Simulation summary

Compound; Space group; Case; Functional; Remark; Result
Ru₂B₃; #194; point defect Pd_Ru, 1/16 substitution; DFT-HSE06; doubtful: the cell isn't fully relaxed; energy of substitution 2.2 eV
ZrNb3Al2C2; P3m1; (11-20) surface, 6.3 Å film; DFT-HSE06; -; D(E) averaged from about 0.2 eV below to about 0.2 eV above E_F 0.440 states/eV per atom
RuSbP; #31; -; DFT-r2SCAN; doubtful: the gap is so narrow that the bands may be inverted; directionally averaged hole effective mass (harmonic mean) 0.746 m0
K2AgCuTe2; P-6m2; Ra substituting for K, 1 in 8; r2SCAN+rVV10; doubtful; energy of substitution 0.0 eV
delta-Al3Ni2; P-3m1; Ga substituting for Ni, 1 in 12; DFT-HSE06; -; D(E) averaged from about 0.4 eV below to about 0.4 eV above E_F 0.189 states/eV per atom
InPd₆Zr; #123; point defect Nb_Zr, 1/4 substitution; DFT-r2SCAN; -; energy of substitution 1.5 eV
inverse trirutile V₂WO₆; -; (001)-oriented surface, 8.6 Å thick film; PBEsol+DMFT; -; "largest paramagnetic-state d-shell local moment at long times 1.869 μB; maximum instantaneous local moment of a d shell 2.151 μB"
Ga₂Pd₂LaBa; -; slab cut parallel to the (112̄0) plane, roughly 9 Å in thickness, outermost Ga sites occupied by Al; WC; -; computed energy band gap 0.0 eV
Hg₂CdSe₃; #9; -; BLYP+D3; doubtful: it includes the strain energy of another functional's geometry; ΔH_f -0.4 eV per atom
LiCsTeBr₆; #149; -; BLYP+D3(BJ); -; ΔH_f -1.4 eV per atom
Co₄MnGe₆; #121; (001)-oriented surface, 12.8 Å thick film; DFT-PBEsol; -; magnetic moment per atom 0.4 μB per atom
RuPN; #31; -; DFT-r2SCAN; doubtful; E_mix (ref. RuN₂ and RuP₂, both Pnnm) -66.23 meV atom⁻¹